DFT results

[r²SCAN+rVV10] amorphous Al2O3 with 7.2 OH per nm², reaction [C6H5O]* + MoCl5 → Cl* + [C6H5O]MoCl4 at a full inhibitor layer of phenol (bound by phenol + OH* → C6H5O* + H2O; 3.6 per nm²), less one molecule per cell,, 1.11 nm² cell (remark: not checked against measurements; from a constrained structure, not a true saddle; one patch of a glass that a learned potential made; the products lie above the transition state; the slab has a lower form): apparent barrier (transition state vs. separated reactants) = -0.27 eV
[r²SCAN+rVV10] rutile polymorph of SnO2, stress-free, space group P42/mnm (remark: not checked against measurements): fractional contribution of oxygen to the valence band edge = 1, Sn weight at the conduction band minimum (CBM) = 0.58, O weight at the conduction band minimum (CBM) = 0.42
[binary-encounter-Bethe (BEB) theory on Hartree-Fock orbitals with an ωB97M-V threshold] gaseous Mo(NtBu)(OH)2, name: (tert-butylimido)dihydroxomolybdenum (remark: not checked against measurements; Hartree-Fock's electronic state may differ from DFT's; a ground state's spin is unsure): 8 eV total electron ionisation (EI) cross-section = 0.243 Å², 10 eV total electron ionisation (EI) cross-section = 0.697 Å², 12 eV total electron ionisation (EI) cross-section = 1.33 Å², 15 eV total electron ionisation (EI) cross-section = 2.89 Å², 20 eV total electron ionisation (EI) cross-section = 7.13 Å², 30 eV total electron ionisation (EI) cross-section = 13.6 Å²
[HSE06] monoclinic HfO2 [P21/c], Mo on Hf's site, in its lowest form at each charge (remark: the supercell may bias an open shell's anisotropy; not checked against measurements): ΔE_f (q = 0) at a hydrostatic volume change ΔV/V_0 = -1.5% = -58 meV, ΔE_f (q = 0) at a hydrostatic volume change ΔV/V_0 = +1.5% = 63 meV, ΔE_form (-2% biaxial strain, (001) plane, q = 0) = -107 meV, ΔE_form (+2% biaxial strain, (001) plane, q = 0) = 74 meV, formation energy change ΔE_form of the defect in charge state 0 (uniaxial stress ∥ [100], -1% strain) = -9 meV, formation energy change ΔE_form of the defect in charge state 0 (uniaxial stress ∥ [100], +1% strain) = 10 meV
[r²SCAN on r²SCAN+rVV10 geometries] bare Mo(110) surface, C atom (bonded to 3 F and C; C-F 1.33 to 1.38 Å, C-C 1.50 Å) of intact adsorbed hexafluoroacetylacetone (enol), coverage 0.89 per nm²: Bader charge on C in the ground state = 1.79 e, Q_Bader of C (final state, incl. core-hole charge) = 0.75 e, adsorbate's uptake of Bader electrons in response to core ionisation (overstates the charge transfer) = 0.67
[ωB97M-V/SMD//B3LYP-D4] the aqueous cleavage of the Al-O bond of [Al(OH)3-OSi(OH)3]⁻ (a cluster model of a silicate of Al) by HF2⁻, 3 further explicit waters, etchant at 1 mol/L, a path on which the metal first binds the new group (remark: this method missed its lab check; continuum solvation is poor at so high a charge; the metal has fewer neighbors than in many solids, so may react far more easily than its film; the metal may hold too few waters; ωB97M-V's barriers on metals are below measured ones; forms with a further bridge, which can be much lower, were left out): ΔG‡(25 °C, largest rise from reactants or any earlier minimum) = 44.3 kJ mol⁻¹, log10 of the reaction rate per bond in 1/s from the Eyring equation at 25 °C with 1 M etchant = 5.0
[B3LYP-D4/C-PCM] second transition state in the aqueous cleavage of the Si-O bond of Si(OH)2-O in the ring Si(OH)2O(SiH2O)3 (a cluster model of SiO2) by HF2⁻, 3 further explicit waters, etchant at 1 mol/L, associative path; at this point: Si-O breaks and H transfer: Si-O bond distance (bond to the leaving group) = 1.935 Å, imag. freq. (abs. value) = 144 cm⁻¹
[transition-state theory on r²SCAN+rVV10] bare Ru(0001), HfCl4 adsorbed on a full inhibitor layer of CF3COOH (bound by CF3COOH → C2O2F3* + ½ H2; 6.3 per nm²), 1.57 nm² cell, gas at 10 Pa (remark: not checked against measurements; with estimated vibrations): log₁₀ of the equilibrium fractional surface coverage of the undissociated molecule at 250 °C, reactions excluded = -10.1
[HSE06-D3(BJ)//r²SCAN+rVV10] amorphous Si3N4 with 4.3 NH2 and 4.3 NH per nm², reaction N-H* + HfCp2Cl2 → N-Hf(C5H5)Cl2* + CpH (HfCp2Cl2 = dichlorobis(cyclopentadienyl)hafnium), 1.16 nm² cell (remark: r2SCAN+rVV10 missed its lab check on barriers; a higher saddle may lie on the way; its edge-sharing tetrahedra may be unusually reactive; one patch of a glass that a learned potential made; the slab has a lower form): apparent barrier (transition state vs. separated reactants) = 0.62 eV
[r²SCAN] an O vacancy holding one H in amorphous In-Ga-Zn oxide (In:Ga:Zn = 5:1:6), charge -1, with H bonded to Zn at 1.59 Å, Zn at 1.68 Å, and 2.30 Å from the nearest O (remark: a learned potential made the glass; this method's wavenumbers just missed their lab check): frequency of the highest harmonic H mode = 1790 cm⁻¹, Bader charge of H = -0.45 e
[r²SCAN ΔSCF on r²SCAN+rVV10 geometries] α-cristobalite SiO2(101) surface with 4.9 single silanol groups per nm², C atom (in C12H30HfN3; bonded to 3 H and C; one of 6 alike) of the adsorbed product of the step O-H* + Hf(NEt2)4 → O-Hf(NEt2)3* + HNEt2, coverage 0.61 per nm² (remark: its lab check passed, but had no case like this; the product may have lower forms): C 1s BE (vs. E_vac of the adsorbate-free surface, one-point calibration to experiment) = 289.82 eV
[r²SCAN] InGaZnO4 [P2/m], Al on Ga's site next to a vacancy of Ga, Ga and Zn ordered in rows, charge -3: Bader charge of one Zn atom 4.3 Å from the defect center = 1.32 e
[DD-PBE0 on HSE06 geometries] wurtzite AlN [P63mc], interstitial Al, charge +2, spin 1/2, about C3v symmetry, nucleus: Al with 3 N at 1.83 Å and 6 Al at 2.41 Å, part of the defect and with the most spin (remark: this charge is never the stable one): ²⁷Al C_Q = -6.53 MHz, net spin within the atom's Voronoi cell = 0.377 electrons
[BEEF-vdW on rev-vdW-DF2 geometries] bare Ag(111), ordered monolayer of the thiol C2H6S (R-SH → RS* + ½ H2, R = ethyl), 4.63 molecules per nm², 1 per cell (remark: not checked against measurements): work function of the surface without the monolayer = 4.65 eV
[r²SCAN+rVV10] SiH3(NiPr2) on a clean silicon (100) surface, p(2×2) reconstruction with asymmetric (buckled) dimers, coverage 0.85 per nm², intact (remark: this method missed its lab check; at best metastable, as a reacted form is lower in r2SCAN+rVV10): adsorbate binding energy E_b (more negative = stronger binding) = -1.16 eV
[LAK + defect scattering theory] cobalt silicide CoSi [P213], Ni-for-Co substitution (remark: not checked against measurements; only the initial slope, as a whole at.% may add far less; may not be converged with the cell's size): Δρ_0/c in the dilute limit = 73.2 μΩ cm per at.%
[rev-vdW-DF2] the reaction Mo((CH3)3CN)2(NH3)* → Mo((CH3)3CN)(NH3)* + (CH3)3CN* on Mo/N-terminated β-Mo2N(001) (remark: this method puts whole depositions too far uphill; the program warned about an electronic state): ΔE_rxn (species adsorbed separately) = 0.51 eV
[RPBE//rev-vdW-DF2] decomposition of adsorbed Ti(NH)F to adsorbed TiF and adsorbed NH on N/Ti-terminated TiN(100) (remark: this method puts whole depositions too far uphill): ΔE_rxn (species adsorbed separately) = 2.03 eV
[RPBE-D3//r²SCAN+rVV10] XeF2* on hexagonal La2O3(0001) hydroxylated to 10.0 OH per nm², coverage 0.83 per nm², intact (remark: not checked against measurements; one of several forms of this termination; the surface is metastable, as it has a lower form; at best metastable, as a reacted form is lower in r2SCAN+rVV10): adsorbate binding energy E_b (more negative = stronger binding) = -0.40 eV
[LAK ΔSCF on r²SCAN geometries] amorphous oxide of In and Zn in the atomic ratio 1:3, Zn atom (neighbours O at 2.00, 2.01 and 2.02 Å; H at 1.67 Å; nearest metal Zn at 2.80 Å; 1.67 Å from the defect) at interstitial H (charge -1; as H on metal; nearest metals Zn at 1.7 Å, Zn at 1.7 Å, Zn at 2.5 Å, Zn at 2.7 Å and Zn at 2.8 Å) (remark: not checked against measurements; a learned potential made the glass; usually not the lowest form at this charge; without the cell's charged background, about 0.2 eV higher per unit of positive charge): ΔBE(Zn 2p) relative to the Zn mean in the defect-free film = -0.04 eV
[r²SCAN+rVV10] wurtzite-type ZnO(10-10), clean surface, ligand transfer O* + Htfac → O-H* + tfac* (tfac = trifluoroacetylacetonate), which hands tfac to a top Zn atom (originally bonded to 3 O), 1.34 nm² cell (remark: not checked against measurements; a higher saddle may lie on the way; a lower path may exist; the saddle covers only a later part of the step; the saddle covers only part of the step; the saddle may be that of another motion): barrier height for the reverse reaction = 0.36 eV
[r²SCAN (VASP)] SiC [P63mc], Na occupying an interstitial site at a (4,1) stacking fault lying in the (0001) plane, 4H polytype, Zhdanov numbers counted towards the Si face, charge +1 (remark: not checked against measurements; uncertain by about 0.005 eV from the potential step across the fault): ΔE_seg (most stable site in or adjacent to the polar fault vs. the side where the guest is lower in energy, < 0 if bound) = 0.115 eV
[ωB97M-V/C-PCM//B3LYP-D4] rupture of the Si–F bond on acid (H3O⁺) hydrolysis of SiH3-F in water, 3 further explicit waters, etchant at 1 mol/L, associative path (remark: this method missed its lab check; the change with temperature is unreliable; probably too high, as the hydronium must stay beside the bond): log10 of the reaction rate per bond in 1/s from the Eyring equation at 80 °C with 1 M etchant = 0.7, log10 of the reaction rate per bond in 1/s from the Eyring equation at 160 °C with 1 M etchant = 1.6
[ωB97M-V//ωB97X-D3(BJ)] gas-phase dissociative ionization e⁻ + BMeCl2 → BMeCl + Cl⁺ + 2 e⁻ (remark: not checked against measurements): thermodynamic threshold (T = 0 K) = 18.28 eV
[rev-vdW-DF2] Si adatom layer on Si-terminated Mo5Si3(110), 1.01 nm² cell (remark: not checked against measurements): average formation energy per adsorbate with respect to SiH4 and H2 gases, 17.9 adsorbates/nm² = -0.10 eV
[harmonic transition-state theory on r²SCAN+rVV10//rev-vdW-DF2] dissociation of adsorbed CH3N(C)CHCH(O)N(CH)CH3 into adsorbed CH3N(C)CH(O)CHN(C)CH3 and H on Co(0001) (remark: the same calculation in rev-vdW-DF2 missed its lab check on barriers; its magnetic state may differ from rev-vdW-DF2's): log10 of the forward rate constant in s⁻¹ at 200 °C = 10.2, log10 of the forward rate constant in s⁻¹ at 300 °C = 10.8, log10 of the forward rate constant in s⁻¹ at 400 °C = 11.1, base-10 logarithm of the per-site reverse rate constant in s⁻¹ at 300 °C and unit coverages = 5.8
[r²SCAN] amorphous oxide with a metal composition of In:Ga:Zn = 3:1:2, O atom (bonded to 2 In and 2 Zn; 3.70 Å from the defect) at an O vacancy holding one H (charge -1; as H on metal; the missing O was bonded to 4 In; nearest metals In at 1.9 Å, In at 2.0 Å, In at 2.3 Å, In at 2.3 Å and Ga at 3.5 Å) (remark: not checked against measurements; a learned potential made the glass; metals trap two of the electrons, and in HSE06 such forms are almost never as stable as charge +1; without the cell's charged background, about 0.2 eV higher per unit of positive charge; with the core hole its sign may differ): initial-state contribution to the O 1s binding energy shift from the average over O atoms in the defect-free film = 0.05 eV, initial-state O 1s core-level binding energy shift relative to the same atom in the defect-free structure = -0.16 eV
[harmonic transition-state theory on optB88-vdW//rev-vdW-DF2] reaction Ni(CH3N(CH3)CH2CHN(CH3)CH3)Cl2* → NiCl2* + CH3N(CH3)CH2CHN(CH3)CH3* on Ni-terminated δ-Ni2Si(100) (axes b < a < c) (remark: the same calculation in rev-vdW-DF2 missed its lab check on barriers; the barrier may be far too high, as the path may not begin at the reactant's lowest pose): log10 of the forward rate constant in s⁻¹ at 200 °C = 7.2, log10 of the forward rate constant in s⁻¹ at 300 °C = 8.1, log10 of the forward rate constant in s⁻¹ at 400 °C = 8.7, base-10 logarithm of the per-site reverse rate constant in s⁻¹ at 300 °C and unit coverages = 4.9
[scalar-relativistic ωB97M-V] C + Na system (two neutral atoms in free space), lowest electronic state found, head-on collision, by centre-of-mass energy (remark: not checked against measurements): closest-approach distance at 1000 eV = 0.2581 Å, closest-approach distance at 3000 eV = 0.1402 Å
[HISS] Sn on Ga's site with added H near the interface of amorphous HfO2 on amorphous InGa3Zn2O8, 1.4 Å into the amorphous InGa3Zn2O8 from interface 1 (remark: one site in one model; one charge is only metastable; the passivant doesn't stay bonded at the defect; includes a wider rearrangement of the stack; the same calculation in HSE06 missed its lab check): trap energy E_T − E_V for the +2/+1 transition, with respect to the a-InGa3Zn2O8 valence band = 5.25 eV
[harmonic transition-state theory on rev-vdW-DF2] the reaction CH3NH2* → CH2NH2* + H* on Si-terminated Mo3Si(110) (remark: this method missed its lab check on barriers): log10 of the forward rate constant in s⁻¹ at 200 °C = -1.4, log10 of the forward rate constant in s⁻¹ at 300 °C = 1.0, log10 of the forward rate constant in s⁻¹ at 400 °C = 2.7, base-10 logarithm of the per-site reverse rate constant in s⁻¹ at 300 °C and unit coverages = 4.1, reactive sticking coefficient at 300 °C (log10) = -5.5
[optB86b-vdW on r²SCAN geometries] tantalum silicide TaSi2 [P6222], Mn diffusion via vacancies, on Ta's site, paired with a vacancy of Ta (remark: the same calculation in r2SCAN missed its lab check; an upper bound; a lower path may be missing): diffusion activation energy at constant vacancy concentration = 5.33 eV